Q: What does r²SCAN on HSE06 geometries give for Al on C's site next to Mg on C's site in C in Fd-3m (charge +1, spin 1, about C3v symmetry, nucleus: Mg with 6 C at 1.99 to 2.25 Å and 1 Al at 2.12 Å, part of the defect, 1.99 Å from the atom with the most spin)?
A: The ²⁵Mg quadrupolar coupling constant C<sub>Q</sub> is -10.8 MHz and the net unpaired spin inside the atomic Voronoi polyhedron is 0.093 electrons.

Task: estimate the LAK on r²SCAN geometries result for a Ga atom (bonded to 4 O; 3.69 Å from the defect) at an O vacancy with one H 2.2 Å away (charge -1; as H on metal; the missing O was bonded to 2 In and 2 Ga; the metals nearest to the vacant site are In at 1.5 Å, Zn at 1.7 Å, In at 2.3 Å, Ga at 2.8 Å and Ga at 3.7 Å) in amorphous mixed oxide of indium, gallium and zinc in the atomic proportions 4:2:3 (remark: such values missed their lab check; a learned potential made the glass; metals trap two of the electrons, and in HSE06 such forms are almost never as stable as charge +1; the sign means little, as η is near 1).
Answer: C_Q(⁷¹Ga) -17.8 MHz

Q: What does r2SCAN meta-GGA give for polar o-HfO<sub>2</sub> with 6.25% of the cations replaced by Gd and 1.56% of the O sites left vacant as compensation ((001) film at -3% biaxial strain, one quasi-random Hf30Gd2O63 cell, uniform polarization reversal with the polar and spacer layers swapping roles) (remark: not checked against measurements)?
A: The activation barrier for ferroelectric switching is 74.6 meV per formula unit, the energy of the switched state referenced to the as-built state, dopants staying on the same sites is 27.6 meV per formula unit and the half the switched polarization along c is 56.8 μC/cm2.

Task: estimate the ωB97M-V with measured sublimation enthalpies result for the reaction Ir(CH2CHCH2)3(g) → Ir(s) + 3 CH2CCH2(g) + 3/2 H2(g) (remark: this method missed its lab check).
Answer: ΔH_298K for the reaction 3.21 eV

Q: What does rev-vdW-DF2 give for outward hopping of atomic S at the Ti(0001) facet (1.9 S atoms/nm², from its most stable site 2.15 to 4.3 Å deep to that up to 2.15 Å deep) (remark: not checked against measurements; magnetic, but relaxed without spin)?
A: The overall ΔE‡ (no ZPE correction) is 1.54 eV, the zero-point energy (ZPE) contribution to the activation barrier is -0.02 eV and the pre-exponential factor at 300 °C is 6.6e+12 s⁻¹.

Q: What does HSE06 on r²SCAN geometries give for an O atom (bonded to 2 In and 1 Ga; 3.57 Å from the defect) at an O vacancy (charge +2; the missing O was bonded to 1 In, 1 Ga and 1 Zn; nearest metals Zn at 2.7 Å, Zn at 2.7 Å, Ga at 2.8 Å, In at 3.1 Å and Ga at 3.6 Å) in amorphous mixed oxide of indium, gallium and zinc in the atomic proportions 2:1:2 (remark: such values missed their lab check; a learned potential made the glass; includes a lasting rearrangement of the glass)?
A: The ¹⁷O NMR quadrupolar coupling parameter C_Q is 5.95 MHz.

Q: What does HSE06 hybrid DFT give for the lithium–manganese complex (Li<sub>Ga</sub>–Mn<sub>Ga</sub>) in wurtzite GaN (charge 0, spin 1, about Cs symmetry, nucleus: Li with 4 N at 1.98 to 2.27 Å, part of the defect, 3.24 Å from the atom with the most spin)?
A: The A(⁷Li) principal value (smallest in magnitude) is -0.01 MHz, the intermediate-magnitude principal value of the ⁷Li hyperfine tensor is -0.14 MHz and the A(⁷Li) principal value (largest in magnitude) is 2.62 MHz.

Task: estimate the HSE06//r²SCAN+rVV10 result for the reaction HF(g) → F(surface) + 1/2 H2(g) on GaAs(110) + 8.9 F/nm² (adsorbed on the bare surface) (1.35 nm² cell) (remark: r2SCAN+rVV10 missed its lab check on metals; a rebuilt layer, which a real surface needn't reach).
Answer: coverage-averaged reaction energy, 0 → this coverage -0.46 eV

Task: estimate the r2SCAN meta-GGA result for PtSi in Pnma, No. 62 (MnP-type structure, axes b < a < c, in tension along [001], other stresses relaxed) (remark: in r2SCAN the structure is unstable, or nearly so, even before it's strained).
Answer: dilatation at 1% applied strain in tension 0.3 %, dilatation at 2.5% applied strain in tension 0.8 %, dilatation at 5% applied strain in tension 1.7 %, dilatation at 7.5% applied strain in tension 2.6 %, dilatation at 10% applied strain in tension 3.4 % and dilatation at 11.2% applied strain in tension 3.8 %

Q: What does LAK on r²SCAN geometries give for an O atom (bonded to 3 In and 1 Zn; 2.38 Å from the defect) at interstitial H (charge -1; as a hydroxyl; nearest metals Zn at 2.6 Å, Zn at 2.6 Å, In at 2.6 Å, In at 2.6 Å and Ga at 2.7 Å) in amorphous mixed oxide of indium, gallium and zinc in the atomic proportions 5:1:3 (remark: such values missed their lab check; a learned potential made the glass; metals trap two of the electrons, and in HSE06 such forms are almost never as stable as charge +1; includes a lasting rearrangement of the glass)?
A: The ¹⁷O NMR quadrupolar coupling parameter C_Q is -2.06 MHz.

Task: estimate the r²SCAN on r²SCAN+rVV10 geometries result for a C atom (in C9H24HfN3; bonded to 2 H, N and C; one of 3 alike) of reacted Hf(NEtMe)4 (split into C9H24HfN3 (on Mo and O) and C3H8N (on Mo)) on Mo(110)-(2×1) with 0.5 ML of O in threefold hollow sites (coverage 0.55 per nm²) (remark: other products may be lower).
Answer: Q<sub>Bader</sub> of C (ground state) 0.40 e and spread of the C 1s initial-state shifts across like atoms (highest minus lowest) 0.19 eV

Task: estimate the HSE06 ΔSCF on r²SCAN+rVV10 geometries result for a surface Al atom (bonded to 5 O; 2.4 Å below the adsorbate-free surface's top heavy atom) beside reacted acetylacetone (enol) (split into C5H7O2 (on Al) and H (on O)) on clean amorphous Al<sub>2</sub>O<sub>3</sub> surface (coverage 0.90 per nm²) (remark: one small patch, and a learned potential made the glass; its calibration, in a metal, may not carry over; other products may be lower).
Answer: Al 2p3/2 binding energy (referenced to the vacuum level of the adsorbate-free surface, calibrated to one measured line) 80.00 eV

Q: What does r²SCAN on HSE06 geometries give for Au on Si's site next to Ge on Si's site in diamond cubic Si in Fd-3m (charge 0, spin 3/2, about C3v symmetry, nucleus: Au with 3 Si at 2.42 Å and 1 Ge at 2.52 Å, part of the defect and with the most spin) (remark: the ground state is unsure)?
A: The net unpaired spin inside the atomic Voronoi polyhedron is 0.501 electrons.

Q: What does r²SCAN with a full core hole give for an O atom (neighbours Zn at 2.08 Å (which has 4 O), In at 2.15 Å (6 O), In at 2.18 Å (6 O), In at 2.23 Å (6 O); 2.7 Å from the defect) at an O vacancy (charge +2; the missing O was bonded to 1 Ga and 3 Zn; nearest metals Zn at 2.4 Å, Zn at 2.5 Å, Zn at 2.6 Å, Ga at 2.7 Å and In at 3.1 Å) in amorphous In-Ga-Zn oxide (In:Ga:Zn = 3:2:1) (remark: such values missed their lab check; a learned potential made the glass)?
A: The defect-induced shift of the same atom's O K-edge onset is 0.16 eV and the defect-induced shift of the same atom's O K-edge absorption centroid is -0.13 eV.

Task: estimate the r²SCAN on HSE06 geometries result for cobalt substituting for hafnium in ordered Hf<sub>0.5</sub>Zr<sub>0.5</sub>O<sub>2</sub> in Pc, No. 7 (polar orthorhombic phase, Hf and Zr in alternate (001) planes, charge +1, spin 1, about C1 symmetry, nucleus: Zr with 7 O at 2.08 to 2.29 Å, 3.63 Å from the atom with the most spin) (remark: not checked against measurements; a lower, rearranged state exists; the ground state is unsure).
Answer: quadrupole interaction constant eQV_zz/h for zirconium-91 30.2 MHz

Q: What does r2SCAN meta-GGA give for InGaZnO4 (R3m) with V on 11.1% of the In sites (1.4×10²¹ cm⁻³) (crystal with Ga and Zn in separate layers, periodic array of neutral dopants, at the undoped r2SCAN lattice, site symmetry m, no spin-orbit coupling) (remark: not checked against measurements; another form is close in energy, and other methods may prefer it; the relaxation didn't fully converge)?
A: The mean energy of the lowest minority-spin V d level in the conduction band above the valence band edge is 3.75 eV, the low-energy edge of the first minority-spin vanadium d level in the conduction band, referenced to the valence band top is 3.66 eV, the E<sub>top</sub>(lowest minority-spin V d, CB) − E<sub>VBM</sub> is 3.84 eV, the occupancy of the lowest-energy minority-spin V d-like state in the CB is 0.0 % and the V site-projected fraction of the lowest minority-channel V d-like CB state is 70 %.